DFT results

When AlNaF4 in Cmcm is calculated with r2SCAN, the dE_g/dP is 63.5 meV/GPa, the theoretical band gap volume deformation potential is -4.48 eV, the theoretical hydrostatic deformation potential of the lowest direct gap (dE/d ln V) is -4.48 eV and the bulk modulus (K) is 70.7 GPa.